At the r2SCAN+rVV10 level, CsKEu2Sb2 (space group P4mm) shows an other spins edge below the valence band top of 1.06 eV and an other spins edge above the conduction band bottom of 0.54 eV.